First-principles data

[DFT (PBEsol)] ordered Ge0.875Si0.125 (No. 38), neutral germanium antisite on the silicon site (Ge_Si), 32-atom cell, Ge-rich: formation enthalpy = 0.03 eV
[r2SCAN+rVV10] RbZn4As3 (No. 123), neutral missing arsenic atom (V_As) (4-fold site), 32-atom cell, from the pure elements (remark: doubtful: it includes the strain energy of another functional's geometry): formation enthalpy = 2.36 eV
[MACE-MPA-0 (machine-learned potential)] trigonal Se, neutral lithium at an interstitial site (Li_i), 27-atom cell, from the pure elements: formation enthalpy = -1.44 eV
[DFT (r2SCAN)] Si3CGe2 (No. 156), neutral carbon antisite on the germanium site (C_Ge) (site 2 of 2), 24-atom cell, from the pure elements (remark: doubtful: it includes the strain energy of another functional's geometry): formation enthalpy = 0.35 eV
[DFT (PBEsol)] Mo4GaSe4S4 (No. 8), neutral native gallium interstitial (Ga_i), 26-atom cell, from the pure elements: formation enthalpy = 1.87 eV
[DFT (PBE)] ordered MoS0.5Te1.5 (No. 156), neutral missing sulfur atom (V_S), 24-atom cell, from the pure elements (remark: doubtful: it includes the strain energy of another functional's geometry): formation enthalpy = 3.15 eV
[DFT (PBEsol)] SnGeSi (No. 156), neutral missing germanium atom (V_Ge) (next to 4 Sn), 24-atom cell, from the pure elements: formation enthalpy = 1.32 eV
[SevenNet-0 (machine-learned potential)] ordered Zr0.75Hf0.25O2 (No. 38), neutral hafnium antisite on the zirconium site (Hf_Zr) (site 2 of 2), 24-atom cell, from the pure elements: formation enthalpy = -0.60 eV
[PET-OMat-S (machine-learned potential)] SnGe2SeTe2 (No. 156), neutral missing germanium atom (V_Ge) (6-fold site), 24-atom cell, from the pure elements: formation enthalpy = 0.42 eV
[DFT (r2SCAN)] HfPtBi (I4mm), neutral Hf interstitial, 27-atom cell, from the pure elements (remark: doubtful: it includes the strain energy of another functional's geometry): formation enthalpy = 1.55 eV
[DFT (PBEsol)] dhcp Al (No. 194), neutral vacancy (V_Al) (site 1 of 2), 36-atom cell, from the pure elements (remark: doubtful): formation enthalpy = 0.77 eV
[MACE-MPA-0 (machine-learned potential)] Ga2AlAs3 (No. 156), neutral missing aluminum atom (V_Al), 24-atom cell, from the pure elements: formation enthalpy = 3.00 eV
[DFT (PBE)] TaC (No. 156), neutral missing carbon atom (V_C) (site 1 of 5), 30-atom cell, C-rich: formation enthalpy = 1.47 eV
[DFT (r2SCAN)] InN, neutral missing indium atom (V_In), 36-atom cell, In-rich: formation enthalpy = 6.45 eV
[PET-MAD-S 1.6 (machine-learned potential)] Nb3CN2 (Amm2), neutral C interstitial, 30-atom cell, from the pure elements: formation enthalpy = 3.92 eV
[AM05] Na2TaNbO6 (No. 146), neutral missing niobium atom (V_Nb), 40-atom cell, from the pure elements (remark: doubtful: it includes the strain energy of another functional's geometry): formation enthalpy = 17.18 eV